| crystal | symmetry | system | theory | remark | maximum first-shell Ga–neighbour separation r_max [Å] |
|---|---|---|---|---|---|
| GaLiAsCl | I2₁2₁2₁ | under biaxial strain of +2% in the (010) plane | DFT (PBE) | doubtful | 2.698 |